Calculated properties

According to RPBE, N on Se's site next to a vacancy of Se in 2H-WSe2 in P63/mmc (2H polytype, at the measured lattice, charge -1, C1 symmetry) (remark: the ground state's spin is unsure) has a mean distance from N to 3 W neighbours (for the defect's N) of 2.027 Å.